| Crystal | Symmetry | System | Method | Result |
|---|---|---|---|---|
| TaNb4Si3 | #140 | - | PBE | calculated band gap 0.00 eV |
| MgPt2Ga | #139 | - | r2SCAN | formation energy per atom -0.80 eV atom⁻¹ |
| TaNi6Al | #194 | - | r2SCAN+rVV10 | V/N 11.4 Å³/atom |
| Zr2NiAl3 | #194 | compare: mixture | RPBE | volume V from the Hammer–Hansen–Nørskov functional (RPBE) 17.03 Å³/atom; RPBE enthalpy of formation ΔH_f at 0 K -0.580 eV atom⁻¹; maximum atomic moment m_max at the RPBE level 0.00 μ_B |